Calculated properties

r²SCAN gives the (110) surface of V3Fe2 (P4/mmm) (8.1 Å film) (remark: doubtful) a magnetization M of 0.20 μB per atom. HSE12 gives NiGaSi2O6 (R3) a magnetization M of 0.10 μB per atom. HSE06 gives the RuNi5 (001) surface (Pmmn) (10.0 Å thick) a magnetization M of 1.09 μB per atom. HSE06 gives Cr2AgS4 (C2/m) a magnetization M of 0.72 μB per atom.